First-principles data

transition-state theory on r2SCAN+rVV10 predicts that the reaction Si-O + H2 → Si-H + H-O of one molecule with one Si-O bond in Al₂SiO₅ in the amorphous state (one scissile bond (1.57 Å, chosen for a low TS), attacked Si center bound to 4 O, leaving-group O to 1 Si and 1 Al at 121° to the scissile bond) (remark: not checked against measurements; a learned potential made the glass; other bonds change too; may be several orders of magnitude too high; the search is unsure in glasses with a metal; the attacked bond doesn't fully break; no tunnelling or back reaction) has a log10 of the rate constant in s⁻¹ (once the molecule is beside the bond, 25 °C) of -14.0 and a log10 of the rate per bond in s⁻¹ (in equilibrium with the gas at 1 bar, 25 °C) of -23.2.